DFT results

Compound; Symmetry; Theory; Result
SrYMg4Pd2 intermetallic; Amm2; r²SCAN; mean density of states in a window of roughly ±0.2 eV centred on EF 0.567 states/eV per atom
YFeB; P4/nmm; r2SCAN+SOC; "mean density of states in a window of roughly ±0.2 eV centred on EF 0.706 states/eV per atom; largest single-site spin moment (m_max) 1.236 μB; largest absolute orbital contribution to an atom's magnetic moment 0.025 μB"